DFT results

a free-standing (0001) film of 2 cation layers cut from wurtzite (P63mc) AlN (2×2 cell, with 3 × (F⁻ added on the positive face and H⁺ added on the negative face) per 33 Å² cell) was studied in HSE06 on r2SCAN+rVV10 geometries (remark: not checked against measurements; sensitive to the arrangement of H), where its vacuum level at the polarization's positive face minus that at its negative face equals 4.57 eV.